{"formula": "MgIr2Al", "sg": "P4/mmm", "case": "(110) surface", "xc": "r2SCAN", "surface energy [J/m²]": 2.32}
{"formula": "NaTi5O3(0001) surface", "sg": "P-3m1, no. 164", "xc": "r2SCAN", "surface energy [J/m²]": 0.58}